Formula; Method; Remark; Activation barrier from the adsorbed reactant [eV]
cyclo[CCCH₂CH₂CCCH₂CH]* + * → cyclo[CCCH₂CH₂CCCHCH]* + H* over Ru(0001); rev-vdW-DF2; this method missed its lab check; 0.69
elementary step *ZnCl → *Zn + *Cl on Mo(110); optB88-vdW//rev-vdW-DF2; the same calculation in rev-vdW-DF2 missed its lab check; 0.06